Calculated properties

Mn2Ga2Ge (space group P-3m1), (10-10) surface, 3.5 Å film
functional: r²SCAN
surface energy: 1.22 J m-2

(11-20) rhombohedral ordered K<sub>0.5</sub>Na<sub>0.5</sub>HgBr<sub>3</sub> surface (space group #148), 14.2 Å film
functional: HSE06
remark: doubtful: the cells may differ in a second way, such as a distortion that only some of them made, so their differences needn't come from the stated change
surface energy: 0.00 J m-2

In2Al2PSb3 (space group Cm), (010) surface, 6.6 Å film
functional: r²SCAN+D3(BJ)-ATM+SOC
remark: doubtful: it includes the strain energy of another functional's geometry
surface energy: 0.70 J m-2

(11-20) trigonal AgAl<sub>3</sub>Ni<sub>2</sub> surface (space group #156), 4.2 Å film
functional: LDA
remark: doubtful: it includes the strain energy of another functional's geometry
surface energy: 1.73 J m-2

(100) tetragonal NiPt<sub>2</sub>W surface (space group #139), 3.8 Å film
functional: r²SCAN
surface energy: 2.51 J m-2

CoSn2 (space group I4/mcm), (101) surface, 4.1 Å film
functional: vdW-DF-C09
remark: doubtful: it includes the strain energy of another functional's geometry
surface energy: 1.19 J m-2

(110) monoclinic Se<sub>4</sub>Sn<sub>3</sub> surface (space group #12), 7.6 Å film
functional: LDA
remark: doubtful: it includes the strain energy of another functional's geometry
surface energy: 0.51 J m-2

(110) monoclinic AlO<sub>4</sub>W surface (space group #12), 4.8 Å film
functional: HSE06
surface energy: 1.35 J m-2

(110) cubic BaCaInZn surface (space group #216), 11.1 Å film
functional: BEEF-vdW
remark: doubtful: it includes the strain energy of another functional's geometry
surface energy: 0.50 J m-2

(110) orthorhombic AgCu<sub>5</sub> surface (space group #38), 5.5 Å film
functional: HSE06
remark: doubtful: it includes the strain energy of another functional's geometry
surface energy: 1.28 J m-2

(10-10) trigonal IrRu surface (space group #164), 9.4 Å film
functional: WC
remark: doubtful: it includes the strain energy of another functional's geometry
surface energy: 3.16 J m-2

NbCuTe2 (space group P21/m), (001) surface, 6.9 Å film
functional: HISS
remark: doubtful: it includes the strain energy of another functional's geometry
surface energy: 0.45 J m-2

(10-10) hexagonal Cu<sub>2</sub>Nb surface (space group #194), 8.4 Å film
functional: PBEsol
surface energy: 2.18 J m-2

(11-20) rhombohedral ordered Mg<sub>0.25</sub>Hg<sub>0.25</sub>Zn<sub>0.5</sub>S surface (space group #160), 7.8 Å film
functional: r²SCAN+SOC
remark: doubtful: it includes the strain energy of another functional's geometry
surface energy: 0.41 J m-2

(100) tetragonal F<sub>6</sub>HgNaRb<sub>2</sub> surface (space group #87), 6.1 Å film
functional: vdW-DF3-opt2
remark: doubtful: it includes the strain energy of another functional's geometry
surface energy: 0.41 J m-2

(110) tetragonal MgPt<sub>2</sub>Ta surface (space group #123), 10.1 Å film
functional: rev-vdW-DF2
remark: doubtful: it includes the strain energy of another functional's geometry
surface energy: 2.13 J m-2

(100) tetragonal Pt<sub>4</sub>Si<sub>3</sub>Sr<sub>2</sub> surface (space group #119), 6.2 Å film
functional: PBEsol
surface energy: 1.23 J m-2

(100) orthorhombic AuSn surface (space group #62), 4.3 Å film
functional: PBEsol
surface energy: 0.72 J m-2

(110) monoclinic AuNiSn<sub>6</sub> surface (space group #12), 9.9 Å film
functional: HSE06
remark: doubtful: it includes the strain energy of another functional's geometry
surface energy: 0.56 J m-2

TiCoAl2 (space group R-3m), (11-20) surface, 4.1 Å film
functional: r²SCAN
surface energy: 1.64 J m-2

(100) tetragonal In<sub>3</sub>Zr surface (space group #139), 8.4 Å film
functional: r²SCAN+SOC
surface energy: 1.22 J m-2

tetragonal nickel(II) selenide (NiSe) (space group #136), (110) facet, 9.1 Å film
functional: LDA
remark: doubtful: it includes the strain energy of another functional's geometry
surface energy: 1.39 J m-2

(11-20) rhombohedral C<sub>4</sub>Ta<sub>2</sub>WZr surface (space group #160), 6.3 Å film
functional: MACE-MPA-0 (machine-learned potential)
surface energy: 2.58 J m-2

(100) orthorhombic CuO<sub>2</sub>Sr surface (space group #63), 5.4 Å film
functional: PBEsol
surface energy: 1.10 J m-2

(110) tetragonal NiSc<sub>3</sub>Zn<sub>2</sub> surface (space group #123), 6.8 Å film
functional: r²SCAN
surface energy: 1.45 J m-2

CaRhSb2 (space group R3m), (11-20) surface, 4.3 Å film
functional: mBEEF
remark: doubtful: it includes the strain energy of another functional's geometry
surface energy: 0.80 J m-2

(010) orthorhombic GeSi<sub>3</sub>VW surface (space group #38), 9.0 Å film
functional: PBEsol
surface energy: 2.26 J m-2

(100) tetragonal FeMoNiRh surface (space group #119), 9.1 Å film
functional: r²SCAN
remark: doubtful: it includes the strain energy of another functional's geometry
surface energy: 2.77 J m-2

Al5As2Sb3 (space group R3m), (11-20) surface, 6.3 Å film
functional: r²SCAN+SOC
remark: doubtful: it includes the strain energy of another functional's geometry
surface energy: 0.70 J m-2

(010) monoclinic AuCuF<sub>6</sub> surface (space group #14), 13.8 Å film
functional: r²SCAN
surface energy: 0.52 J m-2

Ta3V2C5 (space group I4/mmm), (110) surface, 6.5 Å film
functional: PBEsol
surface energy: 1.69 J m-2

(101) tetragonal Au<sub>4</sub>Ca<sub>5</sub>In surface (space group #123), 10.5 Å film
functional: PET-OMAD-S (machine-learned potential)
surface energy: 0.91 J m-2